Simulation summary

According to PBEsol ΔSCF on r²SCAN+rVV10 geometries, an F atom (in CHF2; bonded to C; one of 2 alike) of reacted CF2 (turned into CHF2 (with H from the slab, on Si)) on hydrogen-passivated Si(111) surface with one H per outermost Si atom (adsorbate coverage of 0.87 per nm²) (remark: not checked against measurements; other products may be lower) has a core-level F 1s binding-energy shift (relative to F bonded to C in gaseous CF2) of -4.28 eV.

At the HSE06 ΔSCF on r²SCAN+rVV10 geometries level, an F atom (bonded to Xe, and to Hf of the surface) of intact adsorbed XeF2 on amorphous HfO2 with 6.7 OH per nm² (coverage 0.84 per nm²) (remark: not checked against measurements; one small patch, and a learned potential made the glass; at best metastable, as a reacted form is lower; less sure, as electrons probably drifted into a level that the hole pulls down) shows a core-level F 1s binding-energy shift (relative to F bonded to Xe in gaseous XeF2) of -0.96 eV.

According to PBEsol ΔSCF on r²SCAN+rVV10 geometries, an F atom (bonded to 2 Al of the surface) of reacted NF3 (split into NO (with O from the slab, with no bond to the surface) and 3 × F (on Al)) on a-Al2O3 with F coverage of 7.2 nm⁻² (adsorbate coverage of 0.90 per nm²) (remark: not checked against measurements; one small patch, and a learned potential made the glass; the surface is metastable, as it has a lower form; other products may be lower) has a core-level F 1s binding-energy shift (relative to F bonded to N in gaseous NF3) of -1.58 eV.

At the r²SCAN ΔSCF level, the F(C)–P(C) complex in 4H-SiC (4H polytype, charge +2, on the C site with 4 Si at 1.89 Å, atom: F with 2 Si at 1.80 to 1.82 Å, part of the defect) (remark: such values missed their lab check, which had only other elements) shows a core-level F 1s binding-energy shift (relative to F on C's site at charge +1) of 0.41 eV, an initial-state part of the F 1s shift (relative to F on C's site at charge +1) of 0.43 eV and a final-state (screening) part of the F 1s shift (relative to F on C's site at charge +1) of -0.02 eV.

According to r²SCAN ΔSCF on r²SCAN+rVV10 geometries, an F atom (bonded to Si of the surface; accepting an H bond from O) of reacted SiF4 (split into CH3F3Si (with CH3 from the slab, with no bond to the surface) and F (on Si)) on (101) face of alpha-cristobalite SiO2 with 2.4 O-bound trimethylsilyl groups and 2.4 OH groups per square nanometre (adsorbate coverage of 0.61 per nm²) (remark: not checked against measurements; one of several forms of this termination; other products may be lower) has a core-level F 1s binding-energy shift (relative to F bonded to Si in gaseous SiF4) of -2.91 eV, an initial-state part of the F 1s shift (relative to F bonded to Si in gaseous SiF4) of -1.10 eV and a final-state (screening) part of the F 1s shift (relative to F bonded to Si in gaseous SiF4) of -1.81 eV.

At the PBEsol ΔSCF on r²SCAN+rVV10 geometries level, an F atom (bonded to Al of the surface; one of 2 alike) of reacted SF6 (split into F3S (on Ni) and 3 × F (on Al)) on NiAl(110) (clean surface) (adsorbate coverage of 1.08 per nm²) (remark: not checked against measurements; other products may be lower) shows a core-level F 1s binding-energy shift (relative to F bonded to S in gaseous SF6, after adding the adsorbate-free surface's work function) of -6.43 eV.

According to HSE06 ΔSCF on r²SCAN+rVV10 geometries, an F atom (in F5W; bonded to W; 1.3 Å above the adsorbate-free surface's top heavy atom) of reacted WF6 (split into F5W (on O and Zr) and F (on Zr)) on bare (-111) surface of monoclinic ZrO2 (adsorbate coverage of 0.75 per nm²) (remark: not checked against measurements; other products may be lower) has a core-level F 1s binding-energy shift (relative to F bonded to W in gaseous WF6) of -2.89 eV.

At the RPBE ΔSCF on r²SCAN+rVV10 geometries level, an F atom (in C4F5; bonded to C; F-C 1.30 Å) of reacted hexafluorobutadiene (split into F (on Ir) and C4F5 (on Ir and O)) on Ir(111)-(2×2)-O (θ = 1/4, fcc sites) (adsorbate coverage of 0.98 per nm²) (remark: not checked against measurements; other products may be lower) shows a core-level F 1s binding-energy shift (relative to F bonded to C in gaseous C4F6, 1.31 Å from its heavy neighbour, after adding the adsorbate-free surface's work function) of -2.45 eV.

At the r²SCAN ΔSCF on r²SCAN+rVV10 geometries level, an F atom (bonded to Mo; F-Mo 1.84 Å) of intact adsorbed MoF6 on TiN(111), with a full layer of O in the places of the next N, and H on one O in three (coverage 1.08 per nm²) (remark: not checked against measurements; an idealized termination; may be in another magnetic state; a bond of the surface opens) shows a core-level F 1s binding-energy shift (relative to F bonded to Mo in gaseous MoF6, after adding the adsorbate-free surface's work function) of -5.71 eV, an initial-state part of the F 1s shift (relative to F bonded to Mo in gaseous MoF6, after adding the adsorbate-free surface's work function) of -2.15 eV and a final-state (screening) part of the F 1s shift (relative to F bonded to Mo in gaseous MoF6, after adding the adsorbate-free surface's work function) of -3.56 eV.

According to PBEsol ΔSCF on r²SCAN geometries, F on O's site next to P on Si's site in Si2N2O (Cmc21) (charge -2, atom: F with 1 Si at 1.59 Å, part of the defect) (remark: such values missed their lab check, which had only other elements) has a core-level F 1s binding-energy shift (relative to F on O's site at charge +1) of -4.10 eV.

At the r²SCAN ΔSCF on r²SCAN+rVV10 geometries level, an F atom (in F3S; bonded to S; one of 3 alike) of reacted SF6 (split into F3S (on Ru) and 3 × F (on Ru)) on adsorbate-free Ru (0001) facet (adsorbate coverage of 0.99 per nm²) (remark: not checked against measurements; other products may be lower) shows a core-level F 1s binding-energy shift (relative to F bonded to S in gaseous SF6, after adding the adsorbate-free surface's work function) of -3.74 eV, an initial-state part of the F 1s shift (relative to F bonded to S in gaseous SF6, after adding the adsorbate-free surface's work function) of -0.09 eV and a final-state (screening) part of the F 1s shift (relative to F bonded to S in gaseous SF6, after adding the adsorbate-free surface's work function) of -3.65 eV.

At the RPBE ΔSCF on r²SCAN+rVV10 geometries level, an F atom (in F3Si; bonded to Si, and to Mo of the surface; one of 2 alike) of reacted SiF4 (split into F3Si (on Mo) and F (on Mo)) on adsorbate-free Mo (110) facet (adsorbate coverage of 0.89 per nm²) (remark: not checked against measurements; other products may be lower) shows a core-level F 1s binding-energy shift (relative to F bonded to Si in gaseous SiF4, after adding the adsorbate-free surface's work function) of -4.21 eV.

According to PBEsol ΔSCF on r²SCAN+rVV10 geometries, an F atom (bonded to Si; one of 2 alike) of intact adsorbed SiF4 on bare C54-TiSi2(001) (coverage 0.64 per nm²) (remark: not checked against measurements; the thin slab distorts; the surface is metastable, as it has a lower form; a bond of the surface opens) has a core-level F 1s binding-energy shift (relative to F bonded to Si in gaseous SiF4, after adding the adsorbate-free surface's work function) of -4.29 eV.

According to r²SCAN ΔSCF on r²SCAN+rVV10 geometries, an F atom (bonded to Ti) of intact adsorbed TiF4 on RuAl(110) (clean surface) (adsorbate coverage of 1.00 per nm²) (remark: not checked against measurements) has a core-level F 1s binding-energy shift (relative to F bonded to Ti in gaseous TiF4, after adding the adsorbate-free surface's work function) of -4.14 eV, an initial-state part of the F 1s shift (relative to F bonded to Ti in gaseous TiF4, after adding the adsorbate-free surface's work function) of -1.55 eV and a final-state (screening) part of the F 1s shift (relative to F bonded to Ti in gaseous TiF4, after adding the adsorbate-free surface's work function) of -2.59 eV.

According to RPBE ΔSCF on r²SCAN+rVV10 geometries, an F atom (bonded to Ta of the surface; F-surface Ta 1.91 Å; one of 3 alike) of reacted hexafluorobutadiene (split into C4F2 (on N and Ta) and 4 × F (on Ta)) on bare, distorted (100) surface of cubic TaN (adsorbate coverage of 0.65 per nm²) (remark: not checked against measurements; the thin slab distorts; the surface is metastable, as it has a lower form; the slab is probably too thin, so it may be 0.4 eV off; other products may be lower) has a core-level F 1s binding-energy shift (relative to F bonded to C in gaseous C4F6, 1.31 Å from its heavy neighbour, after adding the adsorbate-free surface's work function) of -7.26 eV.

At the RPBE ΔSCF on r²SCAN+rVV10 geometries level, an F atom (in CF2; bonded to C; one of 2 alike) of reacted CF3 (split into CF2 (on Si) and F (on Si)) on clean NiSi(010) surface (indexed in Pnma with b as the shortest axis) (adsorbate coverage of 0.89 per nm²) (remark: not checked against measurements; the thin slab distorts; the surface is metastable, as it has a lower form; other products may be lower) shows a core-level F 1s binding-energy shift (relative to F bonded to H in gaseous HF, after adding the adsorbate-free surface's work function) of -3.86 eV.

According to r²SCAN ΔSCF, the F(N)–Sn(Ga) complex in GaN (charge +1, atom: F with 3 Ga at 2.01 to 2.08 Å and 2 N at 2.56 Å, part of the defect) (remark: such values missed their lab check, which had only other elements) has a core-level F 1s binding-energy shift (relative to F on N's site at charge +2) of -1.33 eV, an initial-state part of the F 1s shift (relative to F on N's site at charge +2) of -1.40 eV and a final-state (screening) part of the F 1s shift (relative to F on N's site at charge +2) of 0.07 eV.

At the HSE06 ΔSCF on r²SCAN+rVV10 geometries level, an F atom (in F2N; bonded to N; one of 2 alike) of reacted NF3 (split into F2N (on Ge) and F (on Ge)) on clean Ge(100)-p(2×2) with buckled dimers (adsorbate coverage of 0.78 per nm²) (remark: not checked against measurements; other products may be lower; less sure, as electrons probably drifted into a level that the hole pulls down) shows a core-level F 1s binding-energy shift (relative to F bonded to N in gaseous NF3) of -4.57 eV.

According to HSE06 ΔSCF on r²SCAN+rVV10 geometries, an F atom (in C4F6; bonded to C; F-C 1.34 Å; one of 3 alike) of reacted hexafluorobutadiene (inserted into a surface Ge-Si bond) on Si0.5Ge0.5(100)-(2×1), with one H on each dimer atom (coverage 0.82 per nm²) (remark: not checked against measurements; one random arrangement of the alloy; other products may be lower) has a core-level F 1s binding-energy shift (relative to F bonded to C in gaseous C4F6, 1.35 Å from its heavy neighbour) of -1.79 eV.

At the HSE06 ΔSCF on r²SCAN geometries level, the F(i)–F(i) complex in monoclinic InGaZnO4 (P2/m) (Ga and Zn ordered in rows, charge -2, on the O site with 2 Ga at 1.90 Å and 2 Zn at 1.99 to 2.34 Å, atom: F with 2 Ga at 1.91 to 1.96 Å, 1 Zn at 2.23 Å and 3 O at 2.41 to 2.46 Å, part of the defect) (remark: such values missed their lab check, which had only other elements) shows a core-level F 1s binding-energy shift (relative to F on O's site at charge +1) of -1.92 eV.

According to r²SCAN ΔSCF on r²SCAN+rVV10 geometries, an F atom (bonded to W; one of 6 alike) of intact adsorbed WF6 on β-Si3N4(0001) with 6.0 NH2 and 6.0 NH per nm² (coverage 0.67 per nm²) (remark: not checked against measurements; less sure, as electrons probably drifted into a level that the hole pulls down) has a core-level F 1s binding-energy shift (relative to F bonded to W in gaseous WF6) of -3.76 eV and a final-state (screening) part of the F 1s shift (relative to F bonded to W in gaseous WF6) of -1.21 eV.

At the r²SCAN ΔSCF on r²SCAN+rVV10 geometries level, an F atom (bonded to Si of the surface) of reacted CF (split into C (on Si) and F (on Si)) on bare CoSi2(111), ending in a Si-Co-Si trilayer (coverage 0.91 per nm²) (remark: not checked against measurements; other products may be lower) shows a core-level F 1s binding-energy shift (relative to F bonded to H in gaseous HF, after adding the adsorbate-free surface's work function) of -4.11 eV, an initial-state part of the F 1s shift (relative to F bonded to H in gaseous HF, after adding the adsorbate-free surface's work function) of 0.34 eV and a final-state (screening) part of the F 1s shift (relative to F bonded to H in gaseous HF, after adding the adsorbate-free surface's work function) of -4.45 eV.

At the r²SCAN ΔSCF on r²SCAN+rVV10 geometries level, an F atom (bonded to Al of the surface; one of 2 alike) of reacted WF6 (split into F4W (on Al and N) and 2 × F (on Al)) on AlN(10-10) (clean surface) (adsorbate coverage of 1.08 per nm²) (remark: not checked against measurements; other products may be lower) shows a core-level F 1s binding-energy shift (relative to F bonded to W in gaseous WF6) of -4.68 eV, an initial-state part of the F 1s shift (relative to F bonded to W in gaseous WF6) of -4.15 eV and a final-state (screening) part of the F 1s shift (relative to F bonded to W in gaseous WF6) of -0.53 eV.

According to r²SCAN ΔSCF on r²SCAN+rVV10 geometries, an F atom (in F5W; bonded to W; one of 4 alike) of the adsorbed product of the step O-H* + WF6 → O-WF5* + HF on hydroxylated wurtzite ZnO(0001) with a bridging OH density of 5.6 × 10¹⁴ cm⁻² (adsorbate coverage of 0.92 per nm²) (remark: not checked against measurements; the slab has an unscreened polarization field; the product may have lower forms; less sure, as electrons probably drifted into a level that the hole pulls down) has a core-level F 1s binding-energy shift (relative to F bonded to W in gaseous WF6) of -6.08 eV and a final-state (screening) part of the F 1s shift (relative to F bonded to W in gaseous WF6) of -1.27 eV.